Formula, Symmetry, System, Functional, Remark, Result
Nb₃Si₂, "P4/mbm, #127", "Mn_Si defect, substituted fraction x = 1/12", hybrid DFT (HSE06), doubtful, substitution energy 2.19 eV
WPtCu, "P4/nmm, #129", "Cu_W⁰ defect, 54 atoms/cell", DFT (r2SCAN), -, density of states within about 0.4 eV of the Fermi level 0.423 states/eV per atom
Cu₂C₃S₃, "P-1, #2", "Be_S defect (site 1 of 3), substituted fraction x = 1/12", DFT (r2SCAN), -, substitution energy 2.01 eV
La₃CrAlS₇, "P6₃, #173", "Va_La⁰ defect, 24 atoms/cell", DFT (r2SCAN), -, net spin moment of the cell 5 μB; largest spin moment on one atom 2.797 μB
Ag4ZnCdSi2S4Se4, P1, -, DFT-PBEsol, -, mean electron mass 0.13 electron masses
Ga3AlSb4, P-4m2, "neutral Ga interstitial, 32-atom cell, from the pure elements", SevenNet-0 (machine-learned potential), -, defect formation energy 1.26 eV
MoPt4, I4/mmm, "Ag substituting for Pt (next to 12 Pt), 12.5% Ag", revTPSS, -, density of states within about 0.4 eV of the Fermi level 0.841 states/eV per atom
Pd4NiCuSn2, Pmmm, "neutral Sn vacancy, 32-atom cell, from the pure elements", r2SCAN+SOC, doubtful: it includes the strain energy of another functional's geometry, defect formation energy 2.25 eV
copper disulfide, "R-3m, #166", "S_Cu⁰ defect, 24 atoms/cell", DFT (r2SCAN), -, mean outward shift of the defect site's first shell of neighbours 0.123 Å; largest shift of a host atom 0.131 Å
RhNiP, P4/nmm, "Cu substituting for Ni, 1 in 8", r2SCAN+rVV10, doubtful, substitution energy 1.12 eV
PtZn₃ (100), "Pmmn, #59", d_slab = 4.4 Å, OFR2, -, calculated band gap 0.00 eV
GaAl₆BN₈, "F-43m, #216", "Gaᵢ⁰ defect, relative to the pure elements, supercell of 32 atoms", MACE-MPA-0 (machine-learned potential), -, defect formation energy 3.83 eV